Calculated properties

Calculations on N occupying the oxygen site in a-InGaZnO₄ cooled from the melt at 270 K/ps (host O site with Ga/Zn/Zn/In neighbours originally at 1.84/1.98/2.15/2.20 Å) with HSE06 (remark: a learned potential made the glass; not checked against measurements, and a related check on crystals missed; a single hole may be bound too weakly; one site in one model) yield an effective correlation energy U of 0.22 eV.